When an O vacancy near the interface of a SiO₂ layer on the polar faces of GaN (0.7 Å from the Ga-face GaN (0001) interface (interface 1) into the amorphous SiO₂) is calculated with HISS (remark: one site in one model; shallow levels aren't counted), the equilibrium charge state with E_F = E_VBM of GaN is 2 e and the stable charge state at the CBM of GaN is -1 e. We ran TASK on interstitial H near the pseudomorphic Al₀.₂₅Ga₀.₇₅N/GaN(0001) interface (5.2 Å into the Al0.25Ga0.75N from interface 2, the N face, (000-1), of GaN against Al0.25Ga0.75N, bonded to 1 Ga + 1 N at charge +1, bonded to 3 Ga at charge -1) (remark: one site in one model; shallow levels aren't counted) and found that its equilibrium charge state with E_F = E_VBM of GaN is 1 e and its stable charge state at the CBM of GaN is -1 e. When missing O atom near the interface of an Al₂O₃ film on GaN(0001) (interface 2, GaN (0001̄) (N face)/amorphous Al₂O₃, d = 1.1 Å into the Al₂O₃, site bonded to 3 Al atoms) is calculated with DFT-r2SCAN (remark: one site in one model; shallow levels aren't counted; a nearby site is lower; a lower state of another sort isn't counted; the defect moves or rebonds away from this site; a lower structure may be missing), the equilibrium charge state with E_F = E_VBM of GaN is 2 e and the stable charge state at the CBM of GaN is 0.00 e. We ran DFT-HSE06 on interstitial H at the interfaces of Si₃N₄ on both polar surfaces of GaN (in amorphous Si₃N₄, 0.9 Å from interface 2 with N-face GaN(0001̄), bonded to 1 N in charge state +1 and to 1 Si in charge state -1) (remark: one site in one model; shallow levels aren't counted) and found that its equilibrium charge state with E_F = E_VBM of GaN is 1 e and its stable charge state at the CBM of GaN is -1 e.